First-principles data

crystal	system	method	remark	result
corundum (Al2O3)	(N_O–Ga_Al) defect complex, charge 0, spin 1/2, about C1 symmetry, nucleus: Al with 5 O at 1.86 to 2.00 Å and 1 N at 1.89 Å, 1.89 Å from the atom with the most spin	HSE06	-	quadrupole coupling constant CQ(²⁷Al) -6.12 MHz; asymmetry of the EFG tensor 0.44; N↑ − N↓ in the atom's Voronoi cell 0.002 electrons; l = 0 projected spin population in the atom's PAW sphere -0.002 electrons; PAW-sphere p spin population of the atom -0.003 electrons; d-orbital spin population in the atom's PAW sphere 0.002 electrons
wurtzite AlN	(Mg_Al–Ge_Al) defect complex, charge +1, spin 1/2, about Cs symmetry, nucleus: Al with 4 N at 1.87 to 1.91 Å, 1.91 Å from the atom with the most spin, mean of 2 alike	PBEsol on HSE06 geometries	-	quadrupole coupling constant CQ(²⁷Al) 4.65 MHz; N↑ − N↓ in the atom's Voronoi cell 0.000 electrons
m-HfO2	(Ta_Hf–Al_Hf) defect complex, charge +1, spin 1/2, about C1 symmetry, nucleus: Al with 6 O at 1.84 to 2.10 Å, part of the defect, 2.08 Å from the atom with the most spin	DD-PBE0 on HSE06 geometries	a lower, rearranged state exists; the sign means little, as η is near 1	quadrupole coupling constant CQ(²⁷Al) -6.11 MHz